DFT results

Ba4PdTi2O10 (Cmce); r2SCAN; average atomic basin volume of barium from Bader analysis: 23.1 Å^3; average atomic basin volume of palladium from Bader analysis: 10.6 Å^3; average atomic basin volume of titanium from Bader analysis: 6.9 Å^3; average atomic basin volume of oxygen from Bader analysis: 13.7 Å^3